First-principles data

H-passivated Ge(111), one H per top Ge, with 21.7 nm⁻² O added by adsorption, 1.25 nm² cell by r2SCAN+rVV10 (remark: a rebuilt layer, which a real surface needn't reach) → n_bb,broken per simulation cell 24